Calculations on Ru(CH3C(O)CC(CH3)O)(acac)(CO)2 adsorbed on Ru/Si-terminated CsCl-type RuSi(110) (acac: acetylacetonate) with rev-vdW-DF2 yield a minimum bond length from adsorbed-species ruthenium to surface silicon of 2.25 Å, a minimum Ru(ads)-Ru(surf) bond distance of 2.83 Å, a minimum bond length from adsorbed-species oxygen to surface silicon of 1.76 Å, a minimum bond length from adsorbed-species carbon to surface silicon of 1.90 Å, a minimum bond length from adsorbed-species carbon to surface ruthenium of 2.02 Å and a minimum bond length from adsorbed-species oxygen to surface ruthenium of 2.13 Å.